Computed values

Q: What does r2SCAN+U give for LuMoO4 (C2/c)?
A: The electron effective mass along a direction 20° from the reciprocal axis c* is 0.79 m_e, the m_e*[010] is 1.4 m_e and the effective electron mass at 20° to the a direction is 2.2 m_e.

Task: estimate the r2SCAN+rVV10 result for K3Tl4InBr8 (#166).
Answer: m_n* parallel to the (001) plane 0.51 m_e and electron effective mass along [001] 0.53 m_e

Task: estimate the r2SCAN+rVV10 result for Cs2RaI4 (#12).
Answer: m_e*[010] 0.43 m_e, m_e* (12° from a*) 0.47 m_e and electron effective mass at 12° from the c axis 1.8 m_e

Q: What does r2SCAN give for SmCu2O4 (#15)?
A: The electron effective mass at 17° from the c axis is 0.73 m_e, the m_e*[010] is 0.87 m_e and the m_e* (17° from a*) is 8.5 m_e.

Q: What does r2SCAN+rVV10 give for CsYGeI6 (P312)?
A: The m_n* parallel to the (001) plane is 3.4 m_e and the electron effective mass along [001] is 11 m_e.

Task: estimate the r2SCAN+rVV10 result for CsNaSiS3 (#2).
Answer: m_e* (26° from [10−1]) 1.1 m_e, m_e* (4° from [111]) 2.8 m_e and m_e* (17° from [01−1]) 4.7 m_e

Task: estimate the r2SCAN result for Cs2Np2(PO4)F7 (#14).
Answer: electron effective mass along [001] 6.1 m_e

Task: estimate the r2SCAN result for SrPb2PuO6 (#12).
Answer: electron effective mass along [001] 8.2 m_e, m_e*[010] 11 m_e and electron effective mass perpendicular to the bc plane 24 m_e

Task: estimate the r2SCAN+U result for RaMnF4 (#36).
Answer: m_e*[010] 0.46 m_e, electron effective mass along [001] 0.47 m_e and electron effective mass along the a axis 0.50 m_e

Q: What does r2SCAN+U give for NiSO4 (#62)?
A: The electron effective mass along the a axis is 5.6 m_e and the electron effective mass along [001] is 12 m_e.

Q: What does r2SCAN+rVV10 give for C16H12Cl2N4Zn (#2)?
A: The electron effective mass at 14° from the b axis is 1.5 m_e and the m_e* (14° from a*) is 3.8 m_e.

Q: What does r2SCAN+rVV10 give for C4H4AgN3O2 (#29)?
A: The electron effective mass along the a axis is 4.2 m_e.